compound  case  method  remark  result
the aqueous cleavage of the Si-Si bond of Si(NH2)3-SiH3 (a cluster model of silicon-rich nitride) by HF2⁻  3 further explicit waters, etchant at 1 mol/L, associative path  r2SCAN-D4/SMD//B3LYP-D4  this method missed its lab check; probably overstates the barrier, as another protonated group would leave first; a lower path may exist  overall free-energy barrier ΔG‡ (25 °C, largest climb from the reactants or any earlier minimum) 64.4 kJ/mol; common logarithm of the transition-state theory (TST) rate per bond per second in 1 molar etchant at 25 °C 1.5
Si-O bond hydrolysis of Si(OH)3-OH with H2SO4 assistance in aqueous medium  3 further explicit waters, etchant at 1 mol/L, its parts already together, an alternative to the lowest path found, associative path  r2SCAN-D4/SMD//B3LYP-D4  this method missed its lab check  overall free-energy barrier ΔG‡ (25 °C, largest climb from the reactants or any earlier minimum) 57.2 kJ/mol
GeH(OH)2-SiH3 + HO2⁻ reaction in aqueous solution (Ge–Si bond oxidation, SiGe cluster model)  3 further explicit waters, etchant at 1 mol/L, multistep oxidation  LC-ωPBE-D3(BJ)/SMD//B3LYP-D4  this method missed its lab check; ωB97M-V's barriers for Ge and SiGe are far above those from measured etch rates  Gibbs energy of activation at 25 °C taken as the largest increase from the reactants or any preceding minimum on or off the reaction path 65.6 kJ/mol
Si-Si bond oxidation by H2O2 with F⁻ ions in aqueous solution, SiH2(OH)-SiH3 cluster model of silicon  3 further explicit waters, etchant at 1 mol/L, its parts already together, multistep oxidation  PBE0-D3(BJ)/SMD//B3LYP-D4  this method missed its lab check  overall free-energy barrier ΔG‡ (25 °C, largest climb from the reactants or any earlier minimum) 53.0 kJ/mol; base-10 logarithm of the per-bond Eyring rate in s⁻¹ at 25 °C and a pre-associated etchant concentration of 1 mol L⁻¹ 3.5
aqueous cleavage of the Si-H bond of Si(OSiH3)2(SiH3)-H (a cluster model of silicon's native oxide) by HF with H3O⁺  3 further explicit waters, etchant at 1 mol/L, its parts already together, associative path  PBE0-D3(BJ)/SMD//B3LYP-D4  this method missed its lab check  overall free-energy barrier ΔG‡ (25 °C, largest climb from the reactants or any earlier minimum) 81.5 kJ/mol; base-10 logarithm of the per-bond Eyring rate in s⁻¹ at 25 °C and a pre-associated etchant concentration of 1 mol L⁻¹ -1.5
aqueous oxidation of the Si-Si bond of Si(OSiH3)(SiH3)(OH)-SiH3 (a cluster model of silicon with oxygen) by peracetic acid  3 further explicit waters, etchant at 1 mol/L, a second alternative to the lowest path found, one-step oxidation  ωB97M-V/SMD//B3LYP-D4  this method missed its lab check  overall free-energy barrier ΔG‡ (25 °C, largest climb from the reactants or any earlier minimum) 84.7 kJ/mol
Ge–O scission in Ge(OH)3-OH(aq) by HF + H3O⁺  3 further explicit waters, etchant at 1 mol/L, its parts already together, an alternative to the lowest path found, associative path  PBE0-D3(BJ)/SMD//B3LYP-D4  this method missed its lab check  overall free-energy barrier ΔG‡ (25 °C, largest climb from the reactants or any earlier minimum) 37.6 kJ/mol
Al-P bond breaking by H3PO4(aq) in AlP modeled as an Al(OH)2(H2O)-PH2 cluster  3 further explicit waters, etchant at 1 mol/L, an alternative to the lowest path found, direct path with no adduct  PBE0-D3(BJ)/SMD//B3LYP-D4  this method missed its lab check; the vibrations don't confirm a saddle; the metal has fewer neighbors than in many solids, so may react far more easily than its film; the metal may hold too few waters; ωB97M-V's barriers on metals are below measured ones  overall free-energy barrier ΔG‡ (25 °C, largest climb from the reactants or any earlier minimum) 34.9 kJ/mol
B-O bond cleavage in B(OH)2-OSi(OH)3 (a borosilicate glass cluster model) by H3PO4 with H3O⁺ in aqueous solution  3 further explicit waters, etchant at 1 mol/L, its parts already together, associative path  PBE0-D3(BJ)/SMD//B3LYP-D4  this method missed its lab check  overall free-energy barrier ΔG‡ (25 °C, largest climb from the reactants or any earlier minimum) 58.5 kJ/mol; base-10 logarithm of the per-bond Eyring rate in s⁻¹ at 25 °C and a pre-associated etchant concentration of 1 mol L⁻¹ 2.5
aqueous oxidation of the Si-P bond of SiH2(OH)-PH2 (a cluster model of phosphorus-doped silicon) by ClO⁻  3 further explicit waters, etchant at 1 mol/L, an alternative to the lowest path found, one-step oxidation  DLPNO-CCSD(T)/CBS//B3LYP-D4 plus ωB97M-V/SMD solvation  this method missed its lab check; only the oxidant's O transfer was searched, and its Cl transfer may be much faster  overall free-energy barrier ΔG‡ (25 °C, largest climb from the reactants or any earlier minimum) 43.7 kJ/mol
the aqueous cleavage of the Si-O bond of Si(OH)3-OSO2OH (a cluster model of SiO2 in sulfuric acid) by water (helped by NH3)  3 further explicit waters, etchant at 1 mol/L, an alternative to the lowest path found, associative path  ωB97M-V/C-PCM//B3LYP-D4  this method missed its lab check  overall free-energy barrier ΔG‡ (25 °C, largest climb from the reactants or any earlier minimum) 54.1 kJ/mol
In-P bond-breaking step in wet etching of InP (modeled by the In(OH)2(H2O)-PH2 cluster) by liquid water  3 further explicit waters, in pure water, hydrolysis  LC-ωPBE-D3(BJ)/SMD//B3LYP-D4  this method missed its lab check; the metal has fewer neighbors than in many solids, so may react far more easily than its film; the metal may hold too few waters; ωB97M-V's barriers on metals are below measured ones  overall free-energy barrier ΔG‡ (25 °C, largest climb from the reactants or any earlier minimum) 78.1 kJ/mol; lg(k/s⁻¹) per bond from Eyring theory in pure H2O at 25 °C -0.9
W–O bond cleavage in WO2(OH)-OWO2OH (a cluster model of WO3) by HF2⁻ in aqueous solution  6 further explicit waters, etchant at 1 mol/L, an alternative to the lowest path found, a path on which the metal first binds the new group  ωB97M-V/SMD//B3LYP-D4  this method missed its lab check; the metal has fewer neighbors than in many solids, so may react far more easily than its film; the metal may hold too few waters; ωB97M-V's barriers on metals are below measured ones; forms with a further bridge, which can be much lower, were left out  overall free-energy barrier ΔG‡ (25 °C, largest climb from the reactants or any earlier minimum) 53.9 kJ/mol
cleavage of the Ge-Ge linkage in the Ge cluster model Ge(OH)3-GeH3 by aqueous HF together with H3O⁺  3 further explicit waters, etchant at 1 mol/L, its parts already together, an alternative to the lowest path found, associative path  PBE0-D3(BJ)/SMD//B3LYP-D4  this method missed its lab check; ωB97M-V's barriers for Ge and SiGe are far above those from measured etch rates  overall free-energy barrier ΔG‡ (25 °C, largest climb from the reactants or any earlier minimum) 178.6 kJ/mol
wet-etch step in which aqueous HF2⁻ breaks the SiH-Si dimer backbond of the H-capped Si9 cage cut from Si(100)  3 further explicit waters, etchant at 1 mol/L, an alternative to the lowest path found, associative path  ωB97M-V/SMD//B3LYP-D4  this method missed its lab check; rough, as a constrained structure stands in for a saddle  overall free-energy barrier ΔG‡ (25 °C, largest climb from the reactants or any earlier minimum) 106.4 kJ/mol
the aqueous cleavage of the Zn-O bond of Zn(OH)(H2O)2-OIn(OH)2(H2O) (a cluster model of an oxide of In, Ga, Zn or Sn, such as IGZO or ITO) by HF2⁻  3 further explicit waters, etchant at 1 mol/L, an alternative to the lowest path found, a path on which the metal first binds the new group  ωB97M-V/C-PCM//B3LYP-D4  this method missed its lab check; the metal has fewer neighbors than in many solids, so may react far more easily than its film; the metal may hold too few waters; ωB97M-V's barriers on metals are below measured ones; forms with a further bridge, which can be much lower, were left out  overall free-energy barrier ΔG‡ (25 °C, largest climb from the reactants or any earlier minimum) 33.0 kJ/mol